Simulation summary

amorphous InGaZnO4 with a low mass density of 5.24 g cm⁻³, O atom (bonded to 2 In and 1 Ga; 3.69 Å from the defect) at an O vacancy holding one H (charge -1; as H on metal; the missing O was bonded to 2 Ga and 1 Zn; nearest metals Ga at 1.4 Å, Ga at 1.4 Å, Zn at 1.9 Å, Ga at 3.8 Å and In at 3.8 Å)
functional: DFT (r2SCAN)
remark: such values missed their lab check; a learned potential made the glass; metals trap two of the electrons, and in HSE06 such forms are almost never as stable as charge +1
C_Q(¹⁷O): 5.25 MHz
quadrupolar asymmetry: 0.20

amorphous multicomponent oxide with In, Ga and Zn cations in a mole ratio of 1:1:4, O atom (bonded to 3 In and 1 Ga; 2.67 Å from the defect) at an O vacancy (charge 0; the missing O was bonded to 1 In, 1 Ga and 1 Zn; nearest metals In at 1.9 Å, Zn at 2.0 Å, Ga at 2.0 Å, Zn at 3.2 Å and Zn at 3.3 Å)
functional: DFT (r2SCAN)
remark: such values missed their lab check; a learned potential made the glass; it may ionize in a larger cell
C_Q(¹⁷O): -3.41 MHz
quadrupolar asymmetry: 0.55

amorphous oxide of In and Zn in the atomic ratio 2:1, O atom (bonded to 4 In at 2.10 to 2.25 Å), undefected host, quenched structure no. 1
functional: DFT (r2SCAN)
remark: such values missed their lab check; a learned potential made the glass
C_Q(¹⁷O): 2.41 MHz
quadrupolar asymmetry: 0.57

amorphous multicomponent oxide with In, Ga and Zn cations in a mole ratio of 5:1:6, O atom (bonded to 2 In and 1 Zn; 3.26 Å from the defect) at an O vacancy (charge 0; the missing O was bonded to 1 In and 3 Zn; nearest metals In at 1.5 Å, Zn at 1.8 Å, Zn at 1.9 Å, Zn at 2.6 Å and Zn at 3.0 Å)
functional: DFT (r2SCAN)
remark: such values missed their lab check; a learned potential made the glass
C_Q(¹⁷O): 3.34 MHz
quadrupolar asymmetry: 0.69

amorphous oxide of In and Zn in the atomic ratio 1:5, O atom (bonded to 4 Zn; 3.00 Å from the defect) at an O vacancy holding one H (charge +1; as H on metal; the missing O was bonded to 1 In and 4 Zn; nearest metals Zn at 1.8 Å, Zn at 2.2 Å, In at 2.2 Å, Zn at 2.6 Å and Zn at 2.7 Å)
functional: LAK on r²SCAN geometries
remark: such values missed their lab check; a learned potential made the glass
C_Q(¹⁷O): 3.08 MHz

amorphous multicomponent oxide with In, Ga and Zn cations in a mole ratio of 1:4:1, O atom (bonded to 4 Ga; 2.56 Å from the defect) at an O vacancy (charge +2; the missing O was bonded to 1 In and 2 Ga; nearest metals Ga at 2.1 Å, Ga at 2.3 Å, Ga at 2.5 Å, In at 2.9 Å and Ga at 2.9 Å)
functional: HSE06 on r²SCAN geometries
remark: such values missed their lab check; a learned potential made the glass
C_Q(¹⁷O): -2.21 MHz

amorphous multicomponent oxide with In, Ga and Zn cations in a mole ratio of 1:3:2, O atom (bonded to 2 Ga and 1 Zn; 3.87 Å from the defect) at interstitial H (charge +1; as a hydroxyl; nearest metals Zn at 2.2 Å, Zn at 2.4 Å, Ga at 2.4 Å, Zn at 2.5 Å and Zn at 2.5 Å)
functional: DFT (r2SCAN)
remark: such values missed their lab check; a learned potential made the glass
C_Q(¹⁷O): 4.00 MHz
quadrupolar asymmetry: 0.10

amorphous Ga-Zn oxide (Ga:Zn = 1:5), O atom (bonded to 1 Ga and 2 Zn; 2.40 Å from the defect) at interstitial H (charge -1; as a hydroxyl; nearest metals Zn at 2.4 Å, Zn at 2.4 Å, Zn at 2.4 Å, Ga at 2.9 Å and Zn at 2.9 Å)
functional: LAK on r²SCAN geometries
remark: such values missed their lab check; a learned potential made the glass; metals trap two of the electrons, and in HSE06 such forms are almost never as stable as charge +1
C_Q(¹⁷O): 4.35 MHz

amorphous multicomponent oxide with In, Ga and Zn cations in a mole ratio of 4:2:3, O atom (bonded to 2 In and 1 Zn; 2.90 Å from the defect) at an O vacancy holding two H (charge +2; as one H on metal and a hydroxyl; the missing O was bonded to 1 In, 1 Ga and 2 Zn; nearest metals Ga at 1.8 Å, Zn at 2.1 Å, In at 2.5 Å, Zn at 2.9 Å and Zn at 3.5 Å)
functional: HSE06 on r²SCAN geometries
remark: such values missed their lab check; a learned potential made the glass
C_Q(¹⁷O): 4.58 MHz

amorphous oxide of Ga and Zn in the atomic ratio 1:1, O atom (bonded to 2 Ga and 1 Zn at 1.86 to 1.93 Å), undefected host, quenched structure no. 2
functional: DFT (r2SCAN)
remark: such values missed their lab check; a learned potential made the glass
C_Q(¹⁷O): 4.81 MHz
quadrupolar asymmetry: 0.45

amorphous multicomponent oxide with In, Ga and Zn cations in a mole ratio of 2:2:1, O atom (bonded to 4 In at 2.08 to 2.19 Å), undefected host, quenched structure no. 7
functional: DFT (r2SCAN)
remark: such values missed their lab check; a learned potential made the glass
C_Q(¹⁷O): 1.29 MHz
quadrupolar asymmetry: 0.57

amorphous multicomponent oxide with In, Ga and Zn cations in a mole ratio of 3:1:2, O atom (bonded to 2 In and 1 Zn; 3.22 Å from the defect) at an O vacancy (charge 0; the missing O was bonded to 1 In, 1 Ga and 2 Zn; nearest metals Ga at 1.7 Å, Zn at 1.8 Å, Zn at 1.9 Å, In at 2.6 Å and Ga at 3.3 Å)
functional: HSE06 on r²SCAN geometries
remark: such values missed their lab check; a learned potential made the glass
C_Q(¹⁷O): 4.78 MHz

amorphous oxide of In and Zn in the atomic ratio 1:3, O atom (of a hydroxyl; neighbours Zn at 2.02 Å (which has 4 O), In at 2.23 Å (6 O), In at 2.50 Å (6 O); H at 0.993 Å; 0.99 Å from the defect) at interstitial H (charge +1; as a hydroxyl; nearest metals Zn at 2.1 Å, Zn at 2.4 Å, In at 2.6 Å, In at 2.7 Å and Zn at 2.7 Å)
functional: DFT (r2SCAN)
remark: such values missed their lab check; a learned potential made the glass; includes a lasting rearrangement of the glass
C_Q(¹⁷O): -3.84 MHz
quadrupolar asymmetry: 0.71

amorphous multicomponent oxide with In, Ga and Zn cations in a mole ratio of 2:1:1, O atom (bonded to 2 In and 1 Ga; to 3 In and 1 Ga without the defect; 2.47 Å from the defect) at an O vacancy (charge +2; the missing O was bonded to 2 In and 1 Zn; nearest metals In at 2.5 Å, In at 2.5 Å, Zn at 2.6 Å, Ga at 2.7 Å and Ga at 3.4 Å)
functional: HSE06 on r²SCAN geometries
remark: such values missed their lab check; a learned potential made the glass
C_Q(¹⁷O): 4.70 MHz

amorphous multicomponent oxide with In, Ga and Zn cations in a mole ratio of 2:1:3, O atom (of a hydroxyl; neighbours Zn at 2.01 Å (which has 4 O), Zn at 2.12 Å (4 O), In at 2.34 Å (5 O); H at 0.972 Å; 0.97 Å from the defect) at interstitial H (charge -1; as a hydroxyl; nearest metals Zn at 2.4 Å, Zn at 2.6 Å, In at 2.7 Å, In at 2.7 Å and Zn at 2.8 Å)
functional: HSE06 on r²SCAN geometries
remark: such values missed their lab check; a learned potential made the glass; it may ionize in a larger cell; metals trap two of the electrons, and in HSE06 such forms are almost never as stable as charge +1; includes a lasting rearrangement of the glass
C_Q(¹⁷O): -5.58 MHz
quadrupolar asymmetry: 0.44

amorphous In-Ga-Zn oxide (In:Ga:Zn = 1:3:6), O atom (bonded to 1 Ga and 3 Zn at 1.90 to 2.09 Å), defect-free, quenched sample 3
functional: HSE06 on r²SCAN geometries
remark: such values missed their lab check; a learned potential made the glass
C_Q(¹⁷O): 3.24 MHz